Computed values

- Pt2Au (I4/mmm), (110) surface, 9.9 Å film: r2SCAN+SOC calculated band gap 0.0 eV
- orthorhombic YMn2PN (Cmcm): HSE12s calculated band gap 0.0 eV
- orthorhombic Sc2Pt5Zn (Pbam), (100) face, 13.9 Å slab: HSE06 calculated band gap 0.0 eV
- tetragonal La2Rh2Pd (P4/mbm), (100) face, 11.0 Å slab: PBEsol calculated band gap 0.0 eV
- monoclinic MgCdZn2Te4 (Cm): GW (G₀W₀@r2SCAN) calculated band gap 2.1 eV
- Pd7Cu5, slab cut parallel to the (100) plane, thickness ≈ 7 Å, indexed as {10-10} in the underlying hexagonal cell, Zn substituted for the outermost Cu: HSE06 calculated band gap 0.0 eV
- trigonal SrRhO6I (P312), (11-20) face, 10.4 Å slab: HISS+SOC calculated band gap 3.2 eV
- HfTi2N2 (Immm), (100) surface, 6.2 Å film: HSE06 calculated band gap 0.0 eV
- cubic BaSrZnSeO6 (F-43m): HSEsol calculated band gap 1.8 eV
- orthorhombic Sr3SSe2 (Immm), (010) face, 9.2 Å slab: rSCAN calculated band gap 2.7 eV
- tetragonal ScZrRuAg (P4mm), (110) face, 9.0 Å slab: PBEsol calculated band gap 0.0 eV
- monoclinic ScIn3S6 (P2_1/m), (010) face, 5.7 Å slab: HSE06 calculated band gap 2.1 eV
- rhombohedral Pt3TeSe5 (R3), freestanding sheet, 2-layer: mBEEF calculated band gap 0.6 eV
- monoclinic Ca2Fe2Ge2N (C2/m), (010) face, 5.9 Å slab: PBEsol calculated band gap 0.0 eV
- Nb2Ru4LiIn (P4/mmm): PBEsol calculated band gap 0.0 eV
- orthorhombic Cd2HgS3 (Cmc2_1), (100) face, 6.2 Å slab: r²SCAN calculated band gap 2.0 eV
- ScRhCoSi2 (I-4m2), (100) surface, 5.8 Å film: r²SCAN calculated band gap 0.0 eV
- rhombohedral Pd2AgSn4 (R-3m), (10-11) face, 7.5 Å slab: HSE06 calculated band gap 0.0 eV
- tetragonal ScRh2Si2 (I4/mmm), (100) face, 5.9 Å slab: LDA calculated band gap 0.0 eV
- monoclinic GdPtAl4Ge2 (C2/m): HISS calculated band gap 0.0 eV
- tetragonal Hf2ZnIn (P4/mmm), (110) face, 10.7 Å slab: HSE06 calculated band gap 0.0 eV
- FeCoPt4Ni2 (I4/mmm): HSE06 calculated band gap 0.0 eV
- monoclinic Au2CuSn4 (C2/m), (001) face, 5.9 Å slab: HSE06 calculated band gap 0.0 eV
- orthorhombic V11Fe (Immm), (001) face, 6.2 Å slab: HSE06 calculated band gap 0.0 eV
- trigonal Sr2MgS3 (P-3m1), (10-10) face, 3.5 Å slab: PBEsol calculated band gap 0.8 eV
- tetragonal ZrNbGa (I4/mmm), (100) face, 5.7 Å slab: r2SCAN+SOC calculated band gap 0.0 eV
- tetragonal CaLa2Pt2 (P4/mbm), (100) face, 4.0 Å slab: r2SCAN+SOC calculated band gap 0.0 eV
- Ta3Mo4Cr (P4/mmm), (110) surface, 11.1 Å film: PBEsol calculated band gap 0.0 eV
- monoclinic AgSeO3 (P2_1/m), freestanding sheet, layer number N = 1: r2SCAN+rVV10 calculated band gap 0.0 eV
- RbAgS3 (C2/c), (001) surface, 10.5 Å film: HSE06 calculated band gap 2.6 eV
- ZrTiCu, slab cut parallel to the (110) plane, thickness t ≈ 9 Å: HSE06 calculated band gap 0.0 eV
- cubic TiRuRhAl (F-43m), (110) face, 6.4 Å slab: HSE06 calculated band gap 0.0 eV